| formula | symmetry | case | method | electronic density of states near the Fermi level (within about 0.2 eV) [states/eV per atom] |
|---|---|---|---|---|
| Ti2BiSb3 | #42 | +1% equibiaxial strain in (001) | DFT-HSE06 | 0.185 |
| LaPt2GeSb | P4/nmm | - | DFT (LDA) | 0.391 |